| Formula | Symmetry | Method | Remark | a-axis lattice thermal conductivity κ_lat at 300 K (r2SCAN+U, phonon BTE) [W m⁻¹ K⁻¹] | b-axis lattice thermal conductivity κl at T = 300 K from Boltzmann transport theory at the r²SCAN+U level [W m⁻¹ K⁻¹] | c-axis lattice thermal conductivity at 300 K from the Boltzmann transport equation with r2SCAN+U [W m⁻¹ K⁻¹] | Lattice thermal conductivity along the most conductive direction at 300 K (BTE, r2SCAN+U) [W m⁻¹ K⁻¹] | r2SCAN+U BTE mean phonon thermal conductivity at 300 K neglecting phonon-isotope scattering [W m⁻¹ K⁻¹] |
|---|---|---|---|---|---|---|---|---|
| LiV(HPO4)(PO4) | Pc | r²SCAN+U | without scattering by spins | 5.21 | 3.62 | 4.35 | 5.24 | 4.30 |